DFT results

- L21 GaCu₂Sc, relaxed using the r2SCAN functional: r2SCAN + spin-orbit coupling + Boltzmann transport with a constant relaxation time (remark: the same calculation in r2SCAN missed its lab check on Hall coefficients for a constant mean free path) ordinary Hall coefficient R_0 in the weak-field limit at 295 K (negative for electron-like carriers) 0.103 ×10⁻¹⁰ m³/C
- rutile TaO2 in P42/mnm, r2SCAN structure: r2SCAN + spin-orbit coupling + Boltzmann transport with a constant mean free path (remark: the same calculation in r2SCAN missed its lab check; the lattice has imaginary phonons at 295 K in one or more functionals; so anisotropic that a polycrystal's value can lie far from the mean) weak-field ordinary Hall coefficient at 295 K with the magnetic field along the a axis -2.43 ×10⁻¹⁰ m³/C, R_H (ordinary, B → 0, B ∥ c, T = 295 K, negative if electron-like) -2.99 ×10⁻¹⁰ m³/C, directional mean of the ordinary Hall coefficient for ω_cτ ≪ 1 at 295 K (R_H < 0 for electrons) -2.62 ×10⁻¹⁰ m³/C
- GaCu₂Sr in R-3m, No. 166, relaxed using the r2SCAN functional: HSE06 + Boltzmann transport with a constant relaxation time (remark: the same calculation in r2SCAN missed its lab check on Hall coefficients for a constant mean free path; the mean Hall coefficient's sign depends on the scattering that is assumed; so anisotropic that a polycrystal's value can lie far from the mean) weak-field ordinary Hall coefficient at 295 K with the magnetic field along the a axis -1.54 ×10⁻¹⁰ m³/C, R_H (ordinary, B → 0, B ∥ c, T = 295 K, negative if electron-like) 1.20 ×10⁻¹⁰ m³/C, directional mean of the ordinary Hall coefficient for ω_cτ ≪ 1 at 295 K (R_H < 0 for electrons) -0.625 ×10⁻¹⁰ m³/C
- D022 Ga₃Hf: PBEsol + Boltzmann transport with electron-phonon scattering (remark: the same calculation in r2SCAN missed its lab check on Hall coefficients for a constant mean free path; the functionals disagree on the Hall coefficient's sign) weak-field ordinary Hall coefficient at 295 K with the magnetic field along the a axis -0.270 ×10⁻¹⁰ m³/C, R_H (ordinary, B → 0, B ∥ c, T = 295 K, negative if electron-like) 0.965 ×10⁻¹⁰ m³/C, directional mean of the ordinary Hall coefficient for ω_cτ ≪ 1 at 295 K (R_H < 0 for electrons) 0.142 ×10⁻¹⁰ m³/C, μ_Hall (295 K, e-ph scattering only, from direction-averaged quantities) 1.3 cm²/Vs
- Ir₂CaGe₂ in I4/mmm, No. 139, relaxed using the r2SCAN functional: LAK + Boltzmann transport with a constant relaxation time (remark: the same calculation in r2SCAN missed its lab check on Hall coefficients for a constant mean free path) weak-field ordinary Hall coefficient at 295 K with the magnetic field along the a axis 3.73 ×10⁻¹⁰ m³/C, R_H (ordinary, B → 0, B ∥ c, T = 295 K, negative if electron-like) -0.692 ×10⁻¹⁰ m³/C, directional mean of the ordinary Hall coefficient for ω_cτ ≪ 1 at 295 K (R_H < 0 for electrons) 2.26 ×10⁻¹⁰ m³/C
- Pb₃Zr₅Te in P6₃/mcm, No. 193, relaxed using the r2SCAN functional: PBEsol + Boltzmann transport with a constant mean free path (remark: the same calculation in r2SCAN missed its lab check) weak-field ordinary Hall coefficient at 295 K with the magnetic field along the a axis 14.2 ×10⁻¹⁰ m³/C, R_H (ordinary, B → 0, B ∥ c, T = 295 K, negative if electron-like) -17.2 ×10⁻¹⁰ m³/C, directional mean of the ordinary Hall coefficient for ω_cτ ≪ 1 at 295 K (R_H < 0 for electrons) 3.71 ×10⁻¹⁰ m³/C
- beta-tungsten diphosphide, cell edges ordered a < c < b: r2SCAN + Boltzmann transport with electron-phonon scattering (remark: this method missed its lab check on Hall coefficients for a constant mean free path; so anisotropic that a polycrystal's value can lie far from the mean) weak-field ordinary Hall coefficient at 295 K with the magnetic field along the a axis -22.3 ×10⁻¹⁰ m³/C, ordinary R_H (B ∥ b, B → 0, 295 K) -8.68 ×10⁻¹⁰ m³/C, R_H (ordinary, B → 0, B ∥ c, T = 295 K, negative if electron-like) -26.7 ×10⁻¹⁰ m³/C, directional mean of the ordinary Hall coefficient for ω_cτ ≪ 1 at 295 K (R_H < 0 for electrons) -19.2 ×10⁻¹⁰ m³/C, μ_Hall (295 K, e-ph scattering only, from direction-averaged quantities) 57 cm²/Vs
- indium bismuthide in P4/nmm, No. 129, relaxed using the r2SCAN functional: r2SCAN + spin-orbit coupling + Boltzmann transport with a constant relaxation time (remark: the same calculation in r2SCAN missed its lab check on Hall coefficients for a constant mean free path; without dispersion, so weakly bound layers or chains may lie too far apart; the mean Hall coefficient's sign depends on the scattering that is assumed) weak-field ordinary Hall coefficient at 295 K with the magnetic field along the a axis 39.1 ×10⁻¹⁰ m³/C, R_H (ordinary, B → 0, B ∥ c, T = 295 K, negative if electron-like) -0.129 ×10⁻¹⁰ m³/C, directional mean of the ordinary Hall coefficient for ω_cτ ≪ 1 at 295 K (R_H < 0 for electrons) 26.1 ×10⁻¹⁰ m³/C
- YNiAl4 in Cmcm, r2SCAN structure, axes a < c < b: r2SCAN + Boltzmann transport with a constant relaxation time (remark: this method missed its lab check on Hall coefficients for a constant mean free path; so anisotropic that a polycrystal's value can lie far from the mean) weak-field ordinary Hall coefficient at 295 K with the magnetic field along the a axis 2.98 ×10⁻¹⁰ m³/C, ordinary R_H (B ∥ b, B → 0, 295 K) 0.504 ×10⁻¹⁰ m³/C, R_H (ordinary, B → 0, B ∥ c, T = 295 K, negative if electron-like) 1.10 ×10⁻¹⁰ m³/C, directional mean of the ordinary Hall coefficient for ω_cτ ≪ 1 at 295 K (R_H < 0 for electrons) 1.53 ×10⁻¹⁰ m³/C
- orthorhombic osmium diboride, after r2SCAN structural relaxation, unit cell with a < c < b: HSE06 + Boltzmann transport with a constant relaxation time (remark: the same calculation in r2SCAN missed its lab check on Hall coefficients for a constant mean free path; the mean Hall coefficient's sign depends on the scattering that is assumed) weak-field ordinary Hall coefficient at 295 K with the magnetic field along the a axis 0.502 ×10⁻¹⁰ m³/C, ordinary R_H (B ∥ b, B → 0, 295 K) 1.71 ×10⁻¹⁰ m³/C, R_H (ordinary, B → 0, B ∥ c, T = 295 K, negative if electron-like) 4.21 ×10⁻¹⁰ m³/C, directional mean of the ordinary Hall coefficient for ω_cτ ≪ 1 at 295 K (R_H < 0 for electrons) 2.14 ×10⁻¹⁰ m³/C
- AlMgSi in Pnma, No. 62, r²SCAN meta-GGA geometry, axes labelled c, a, b from longest to shortest: PBEsol + Boltzmann transport with a constant mean free path (remark: the same calculation in r2SCAN missed its lab check; a component's sign depends on the scattering that is assumed; so anisotropic that a polycrystal's value can lie far from the mean) weak-field ordinary Hall coefficient at 295 K with the magnetic field along the a axis -0.710 ×10⁻¹⁰ m³/C, ordinary R_H (B ∥ b, B → 0, 295 K) -1.56 ×10⁻¹⁰ m³/C, R_H (ordinary, B → 0, B ∥ c, T = 295 K, negative if electron-like) -1.59 ×10⁻¹⁰ m³/C, directional mean of the ordinary Hall coefficient for ω_cτ ≪ 1 at 295 K (R_H < 0 for electrons) -1.29 ×10⁻¹⁰ m³/C
- PbSr in Cmcm, No. 63, r²SCAN meta-GGA geometry, axes labelled b, a, c from longest to shortest: HSE06 + Boltzmann transport with a constant mean free path (remark: the same calculation in r2SCAN missed its lab check; a component's sign depends on the scattering that is assumed; so anisotropic that a polycrystal's value can lie far from the mean) weak-field ordinary Hall coefficient at 295 K with the magnetic field along the a axis -23.2 ×10⁻¹⁰ m³/C, ordinary R_H (B ∥ b, B → 0, 295 K) 1.43 ×10⁻¹⁰ m³/C, R_H (ordinary, B → 0, B ∥ c, T = 295 K, negative if electron-like) -9.32 ×10⁻¹⁰ m³/C, directional mean of the ordinary Hall coefficient for ω_cτ ≪ 1 at 295 K (R_H < 0 for electrons) -10.4 ×10⁻¹⁰ m³/C
- Ag₇Ca₂ in Cmcm, No. 63, r²SCAN meta-GGA geometry, axes labelled c, a, b from longest to shortest: HSE06 + Boltzmann transport with a constant relaxation time (remark: the same calculation in r2SCAN missed its lab check on Hall coefficients for a constant mean free path) weak-field ordinary Hall coefficient at 295 K with the magnetic field along the a axis 2.31 ×10⁻¹⁰ m³/C, ordinary R_H (B ∥ b, B → 0, 295 K) 1.15 ×10⁻¹⁰ m³/C, R_H (ordinary, B → 0, B ∥ c, T = 295 K, negative if electron-like) 3.95 ×10⁻¹⁰ m³/C, directional mean of the ordinary Hall coefficient for ω_cτ ≪ 1 at 295 K (R_H < 0 for electrons) 2.47 ×10⁻¹⁰ m³/C
- L12 ScPt3 in Pm-3m: r2SCAN + Boltzmann transport with electron-phonon scattering (remark: this method missed its lab check on Hall coefficients for a constant mean free path) ordinary Hall coefficient R_0 in the weak-field limit at 295 K (negative for electron-like carriers) 2.47 ×10⁻¹⁰ m³/C, phonon-limited μ_H(295 K) 15 cm²/Vs
- PbCdCa in P-62m, No. 189, relaxed using the r2SCAN functional: r2SCAN + Boltzmann transport with a constant mean free path (remark: this method missed its lab check; a component's sign depends on the scattering that is assumed) weak-field ordinary Hall coefficient at 295 K with the magnetic field along the a axis -21.1 ×10⁻¹⁰ m³/C, R_H (ordinary, B → 0, B ∥ c, T = 295 K, negative if electron-like) -2.61 ×10⁻¹⁰ m³/C, directional mean of the ordinary Hall coefficient for ω_cτ ≪ 1 at 295 K (R_H < 0 for electrons) -14.9 ×10⁻¹⁰ m³/C
- In₄RhCa in Pmma, No. 51, r2SCAN-relaxed structure, b < c < a: HSE06 + Boltzmann transport with a constant relaxation time (remark: the same calculation in r2SCAN missed its lab check on Hall coefficients for a constant mean free path) weak-field ordinary Hall coefficient at 295 K with the magnetic field along the a axis 7.21 ×10⁻¹⁰ m³/C, ordinary R_H (B ∥ b, B → 0, 295 K) 10.0 ×10⁻¹⁰ m³/C, R_H (ordinary, B → 0, B ∥ c, T = 295 K, negative if electron-like) 7.61 ×10⁻¹⁰ m³/C, directional mean of the ordinary Hall coefficient for ω_cτ ≪ 1 at 295 K (R_H < 0 for electrons) 8.28 ×10⁻¹⁰ m³/C
- gallium in Cmcm, No. 63, after r2SCAN structural relaxation, unit cell with a < c < b: HSE06 + Boltzmann transport with a constant mean free path (remark: the same calculation in r2SCAN missed its lab check; the lattice has imaginary phonons at 295 K in one or more functionals; the mean Hall coefficient's sign depends on the scattering that is assumed) weak-field ordinary Hall coefficient at 295 K with the magnetic field along the a axis 0.017 ×10⁻¹⁰ m³/C, ordinary R_H (B ∥ b, B → 0, 295 K) 0.106 ×10⁻¹⁰ m³/C, R_H (ordinary, B → 0, B ∥ c, T = 295 K, negative if electron-like) -0.383 ×10⁻¹⁰ m³/C, directional mean of the ordinary Hall coefficient for ω_cτ ≪ 1 at 295 K (R_H < 0 for electrons) -0.087 ×10⁻¹⁰ m³/C
- YCuSi in P63/mmc, r2SCAN structure: r2SCAN + Boltzmann transport with a constant relaxation time (remark: this method missed its lab check on Hall coefficients for a constant mean free path; the mean Hall coefficient's sign depends on the scattering that is assumed) weak-field ordinary Hall coefficient at 295 K with the magnetic field along the a axis 9.43 ×10⁻¹⁰ m³/C, R_H (ordinary, B → 0, B ∥ c, T = 295 K, negative if electron-like) 22.7 ×10⁻¹⁰ m³/C, directional mean of the ordinary Hall coefficient for ω_cτ ≪ 1 at 295 K (R_H < 0 for electrons) 13.9 ×10⁻¹⁰ m³/C
- Pd₁₆S₇ in I-43m, No. 217, relaxed using the r2SCAN functional: LAK + Boltzmann transport with a constant mean free path (remark: the same calculation in r2SCAN missed its lab check) ordinary Hall coefficient R_0 in the weak-field limit at 295 K (negative for electron-like carriers) 1.01 ×10⁻¹⁰ m³/C
- YAu2 in I4/mmm: r2SCAN + Boltzmann transport with electron-phonon scattering (remark: this method missed its lab check on Hall coefficients for a constant mean free path; the functionals disagree on the Hall coefficient's sign) weak-field ordinary Hall coefficient at 295 K with the magnetic field along the a axis -0.989 ×10⁻¹⁰ m³/C, R_H (ordinary, B → 0, B ∥ c, T = 295 K, negative if electron-like) 2.55 ×10⁻¹⁰ m³/C, directional mean of the ordinary Hall coefficient for ω_cτ ≪ 1 at 295 K (R_H < 0 for electrons) 0.189 ×10⁻¹⁰ m³/C
- Pd₄Ca₄Si₃ in C2/c, No. 15, r2SCAN-relaxed structure, b < c < a: r2SCAN + spin-orbit coupling + Boltzmann transport with a constant relaxation time (remark: the same calculation in r2SCAN missed its lab check on Hall coefficients for a constant mean free path) directional mean of the ordinary Hall coefficient for ω_cτ ≪ 1 at 295 K (R_H < 0 for electrons) 3.63 ×10⁻¹⁰ m³/C
- RhLaSi in P2₁3, No. 198, relaxed using the r2SCAN functional: PBEsol + Boltzmann transport with a constant relaxation time (remark: the same calculation in r2SCAN missed its lab check on Hall coefficients for a constant mean free path) ordinary Hall coefficient R_0 in the weak-field limit at 295 K (negative for electron-like carriers) 10.3 ×10⁻¹⁰ m³/C
- C11b Ni₂Ta, relaxed using the r2SCAN functional: HSE06 + Boltzmann transport with a constant mean free path (remark: the same calculation in r2SCAN missed its lab check; the lattice has imaginary phonons at 295 K in one or more functionals) weak-field ordinary Hall coefficient at 295 K with the magnetic field along the a axis 0.837 ×10⁻¹⁰ m³/C, R_H (ordinary, B → 0, B ∥ c, T = 295 K, negative if electron-like) 1.12 ×10⁻¹⁰ m³/C, directional mean of the ordinary Hall coefficient for ω_cτ ≪ 1 at 295 K (R_H < 0 for electrons) 0.930 ×10⁻¹⁰ m³/C
- TaRuB in Pmma, r2SCAN structure, axes b < c < a: r2SCAN + Boltzmann transport with a constant mean free path (remark: this method missed its lab check; a component's sign depends on the scattering that is assumed; so anisotropic that a polycrystal's value can lie far from the mean) weak-field ordinary Hall coefficient at 295 K with the magnetic field along the a axis -1.14 ×10⁻¹⁰ m³/C, ordinary R_H (B ∥ b, B → 0, 295 K) -7.12 ×10⁻¹⁰ m³/C, R_H (ordinary, B → 0, B ∥ c, T = 295 K, negative if electron-like) -2.47 ×10⁻¹⁰ m³/C, directional mean of the ordinary Hall coefficient for ω_cτ ≪ 1 at 295 K (R_H < 0 for electrons) -3.58 ×10⁻¹⁰ m³/C